PET-OMat-S (machine-learned potential) run on orthorhombic Li4 N3 P1 Si2 (space group Amm2) finished: atomic volume = 17.0 Å³ per atom
SCAN run on trigonal ordered Ge0.75Sn0.25 (space group P3m1), point defect As_Ge (next to 1 Ge and 3 Sn), 1 in 27 (remark: doubtful: it includes the strain energy of another functional's geometry) finished: ΔE_sub = 0.06 eV
PBEsol run on trigonal ordered Ga0.75Al0.25P0.5As0.5 (space group P3m1), point defect Al_i[0], 32-atom cell, from the pure elements finished: E_form = 2.10 eV
PBEsol run on trigonal C2 Hf1 Si1 (space group P3m1), point defect Al_Si (site 3 of 3), 1 in 9 finished: unit-cell parameter a = 3.297 Å, c lattice constant = 16.64 Å, mean dopant–neighbour distance over the 4 closest atoms = 2.079 Å, ΔV/V (per-atom volumes) = 0.934 %
PBEsol run on MgZnSe2 (space group R3m), P substituting for Se (next to 3 Mg and 1 Zn), 12.5% P (remark: doubtful) finished: net spin magnetic moment per cell = 0.457 μ_B, largest local magnetic moment (spin contribution) = 0.122 μ_B
PBEsol run on ordered InTe0.5S0.5, isolated sheet finished: calculated bandgap energy = 1.45 eV
LDA run on monoclinic As2S3 (arsenic trisulfide) (space group P2_1/c), isolated sheet, 2 layers finished: ionisation energy = 5.89 eV
PW91 run on Si3GeSn2 (space group I-4m2), (100) surface, 8.3 Å film, hydrogen-capped finished: conduction band minimum below the vacuum level = 3.54 eV